First-principles data

Pt₂Pd₇ (space group No. 162), neutral Pd vacancy (next to 10 Pd and 2 Pt), 27-atom host supercell, Pd-rich regime | HSE06 hybrid DFT (remark: doubtful: it includes the strain energy of another functional's geometry) | energy of formation: 1.21 eV
ordered LaIn₀.₂₅Ga₀.₇₅ (space group No. 166) | PET-MAD-S 1.6 (machine-learned potential) | G_H: 10.99 GPa | Hill-averaged Young's modulus: 30.63 GPa | c11: 75.31 GPa | c12: 43.36 GPa | c13: 23.59 GPa | c33: 99.95 GPa
BaSi₂ (space group No. 191), Mg-for-Si substitution, sublattice concentration 1/24 | r2SCAN+SOC (remark: doubtful: the cells may differ in a second way, such as a distortion that only some of them made, so their differences needn't come from the stated change) | density of states within about 0.4 eV of the Fermi energy: 0.443 states/eV per atom
Pd₅AuIn₆ (space group No. 10), (001) facet, 20.9 Å thick film | HSEsol | electron work function: 4.65 eV
YMnAu₄, slab model of the (110) surface, t ≈ 8 Å, outermost Au atoms replaced with Cu | HSE06 hybrid DFT | electron work function: 3.70 eV
InAlAs2 (space group P3m1) | vdW-DF3-opt2 | computed widest DOS gap near the Fermi level E_F: 0.421 eV | computed energy gap between occupied and unoccupied states: 0.421 eV
La₅Cu₄Zn (space group No. 123), (110) facet, 10.2 Å thick film | HSEsol (remark: doubtful: it includes the strain energy of another functional's geometry) | surface energy σ: 0.88 J/m^2
ordered In₂BiSe₀.₅S₃.₅ (space group No. 8) | SevenNet-0 (machine-learned potential) | Debye temperature from elastic constants: 148.2 K